{"compound": "a-Ga-Zn-O (cation ratio Ga:Zn = 1:2)", "system": "Ga atom (neighbours O at 1.80, 1.83, 1.88 and 1.93 Å; nearest metal Zn at 2.85 Å; 6.35 Å from the defect) at an O vacancy holding one H (charge 0; as H on metal; the missing O was bonded to 1 Ga and 3 Zn; nearest metals Ga at 1.7 Å, Zn at 2.0 Å, Zn at 2.8 Å, Zn at 3.1 Å and Ga at 3.5 Å)", "method": "LAK on r²SCAN geometries", "remark": "not checked against measurements; a learned potential made the glass; the structure isn't a minimum in HSE06; it may ionize in a larger cell; the isotropic part lacks core polarization; this form is never the stable one in HSE06", "⁶⁹Ga Fermi-contact hyperfine constant [MHz]": 59.0, "⁶⁹Ga principal HFCC (smallest in magnitude) [MHz]": 57.6, "gallium-69 principal hyperfine parameter A of intermediate magnitude [MHz]": 59.1, "⁶⁹Ga hyperfine principal value (largest in magnitude) [MHz]": 60.5}